Y2Mn2GeSiC (Cm) by r²SCAN => mean Bader basin volume (Y) 15.0 Å³, mean Bader basin volume (Mn) 13.3 Å³, mean Bader basin volume (Ge) 23.7 Å³, mean Bader basin volume (Si) 22.6 Å³, mean Bader basin volume (C) 15.1 Å³
RbTl2ZrI8 (P-1) by r2SCAN+rVV10 => states at the Fermi level 0.041 per eV per atom
Y5BiSb4 (R-3m) by r2SCAN+rVV10 => states at the Fermi level per eV per atom of its element (Y 4d) 0.15, states at the Fermi level per eV per atom of its element (Bi 6s) 0.00, states at the Fermi level per eV per atom of its element (Bi 6p) 0.13, states at the Fermi level per eV per atom of its element (Sb 5s) 0.00, states at the Fermi level per eV per atom of its element (Sb 5p) 0.083
YMgAu6 (C2/m) by r²SCAN => permittivity at 633 nm (ε1) -14, permittivity at 633 nm (ε2) 12
RbInGa2Cl8 (P-3) by r2SCAN+rVV10 => electron mass (in the ab plane) 0.60 m_e, electron mass (along c) 0.54 m_e
SrCa2SnH2 (Cmcm) by r2SCAN shifted to the HSE06 gap => calculated onset above band gap 0.74 eV, onset of direct absorption at 10 per μm 1.48 eV, direct absorption at 589 nm 55 per μm, efficiency of an ideal solar cell 0.5 μm thick by direct absorption 7.2 %
ScZrS (P4/nmm) by r²SCAN => unscreened plasma energy of free electrons 3.69 eV, least unscreened plasma energy over polarisations 3.52 eV, lowest plasmon 18.01 eV, sunlight absorbed by an opaque piece 49 %, daylight through a 10 nm film 40 %, width of hyperbolic range 0.00 eV
BaAg2SiTe2S2 (Fmm2) by r2SCAN+rVV10 => electron density of states mass 0.40 m_e, effective density of conduction states at 300 K 6.4e+18 per cm³, distance to the next conduction band 1.08 eV, hole mass 0.50 m_e, hole density of states mass 0.52 m_e, effective density of valence states at 300 K 9.4e+18 per cm³
ordered RuAs0.5P1.5 (Pm) by r²SCAN => gap slope with pressure -1.8 meV/GPa, calculated gap slope with log volume 0.34 eV, calculated least direct gap slope with log volume -1.26 eV, hydrostatic bulk modulus 186 GPa
Pd5HgAs (P4/mmm) by r²SCAN => unscreened plasma energy of free electrons 5.03 eV, plasmonic quality −ε1/ε2 at 633 nm 0.23, sunlight absorbed by an opaque piece 38 %, daylight through a 10 nm film 23 %, width of hyperbolic range 0.00 eV, mean interband ε2 from 800 to 2500 nm 33
La2Ni3P4 (P-4m2) by r²SCAN => absorption of a small sphere in water (400 to 700 nm) 15 μm²/μm³, absorption of a small sphere in water (700 to 1350 nm) 7.2 μm²/μm³
Ti5N2 (C2/c) by r²SCAN => permittivity at 633 nm (ε1) 3.7, permittivity at 633 nm (ε2) 18